Calculated properties

According to r2SCAN+SOC, Pb substituting for Si (site 3 of 5) in Ti4Nb4Si5Ge3 (Pm) (1 in 10) (remark: doubtful: it includes the strain energy of another functional's geometry) has a substitution energy of 2.18 eV.
At the LDA level, an arsenic atom occupying a germanium lattice site (As_Ge) (4-fold site) in Zn4CuCa2Ge3 (C222) (1 out of 9) (remark: doubtful: it includes the strain energy of another functional's geometry) shows a substitution energy of -0.12 eV.
At the PBEsol level, an indium atom occupying an iron lattice site (In_Fe) in edgarite (FeNb3S6) (P6_322) (1 out of 4) shows a substitution energy of 0.25 eV.
At the TM level, a copper atom occupying a silicon lattice site (Cu_Si) in C40 CrSi2 (1 out of 18) (remark: doubtful: it includes the strain energy of another functional's geometry) shows a substitution energy of 1.34 eV.
At the r2SCAN level, a niobium atom occupying a tungsten lattice site (Nb_W) in WTa2 (C2/m) (1 out of 12) shows a substitution energy of 0.22 eV.
At the MACE-MPA-0 (machine-learned potential) level, a nitrogen atom occupying an oxygen lattice site (N_O) (site 2 of 6) in ZnMgO2 (Pm) (1 out of 16) shows a substitution energy of 5.28 eV.
According to HSE06, a gold atom occupying a copper lattice site (Au_Cu) in In5Cu (I4/mcm) (1 out of 4) (remark: doubtful: it includes the strain energy of another functional's geometry) has a substitution energy of -0.54 eV.
At the LDA level, a strontium atom occupying a calcium lattice site (Sr_Ca) in Sn8IrCa2 (P4/mmm) (1 out of 8) (remark: doubtful: it includes the strain energy of another functional's geometry) shows a substitution energy of -0.07 eV.
According to PBEsol, Ta substituting for V in CaPd3V4O12 (Im-3) (1 in 8) has a substitution energy of -1.52 eV.
At the r2SCAN+rVV10 level, an indium atom occupying a thallium lattice site (In_Tl) in Tl2SrO2 (R-3m) (1 out of 14) shows a substitution energy of -0.12 eV.
At the optB88-vdW level, an indium atom occupying an aluminum lattice site (In_Al) in AlY3N (Pm-3m) (1 out of 8) (remark: doubtful: it includes the strain energy of another functional's geometry) shows a substitution energy of -0.32 eV.
At the PBEsol level, Sb substituting for Al in Pt3Al (P4/mbm) (1 in 8) shows a substitution energy of 1.92 eV.
At the HSE06 level, an aluminum atom occupying a carbon lattice site (Al_C) (site 1 of 2) in Si6C (R3m) (1 out of 8) (remark: doubtful: it includes the strain energy of another functional's geometry) shows a substitution energy of -0.73 eV.
According to SOGGA, a lead atom occupying a magnesium lattice site (Pb_Mg) in Pt5MgP (P4/mmm) (1 out of 4) has a substitution energy of 2.07 eV.
At the PBEsol level, a boron atom occupying a gallium lattice site (B_Ga) (next to 1 P and 3 Sb) in Al2Ga4P3Sb3 (Pm) (1 out of 8) shows a substitution energy of 1.01 eV.
At the r2SCAN+SOC level, a tin atom occupying a silicon lattice site (Sn_Si) (site 4 of 4) in WSi4C5 (R3m) (1 out of 16) (remark: doubtful: it includes the strain energy of another functional's geometry) shows a substitution energy of 2.97 eV.
At the HSE06 level, Nb substituting for Sn in ZrSnS3Se (Imm2) (1 in 4) shows a substitution energy of -2.23 eV.
At the HSE06 level, a zinc atom occupying a lithium lattice site (Zn_Li) (site 2 of 2) in Ga2AlLi3O6 (C2/m) (1 out of 12) (remark: doubtful: it includes the strain energy of another functional's geometry) shows a substitution energy of 5.20 eV.
According to r2SCAN+D3(BJ)-ATM, an arsenic atom occupying an antimony lattice site (As_Sb) (5-fold site) in a sheet of InSb2S4F (1 out of 8) has a substitution energy of 0.33 eV.
According to MS0, an arsenic atom occupying a silicon lattice site (As_Si) in Au3RbSi (R3) (1 out of 7) (remark: doubtful: it includes the strain energy of another functional's geometry) has a substitution energy of -0.12 eV.
According to PBEsol, a scandium atom occupying a zinc lattice site (Sc_Zn) in SnZnCu2S4 (I-4) (1 out of 4) has a substitution energy of -1.55 eV.
According to MACE-MPA-0 (machine-learned potential), I substituting for S (site 2 of 3) in Ag3PS4 (Pmn21) (1 in 16) has a substitution energy of 0.43 eV.
According to PBEsol, a copper atom occupying a germanium lattice site (Cu_Ge) (site 1 of 2) in Pt2Ge (P31m) (1 out of 9) (remark: doubtful) has a substitution energy of 1.44 eV.
According to MACE-MPA-0 (machine-learned potential), a chlorine atom occupying an oxygen lattice site (Cl_O) (next to 3 Cd and 1 Zn) in ZnCdO2 (R3m) (1 out of 16) has a substitution energy of 1.21 eV.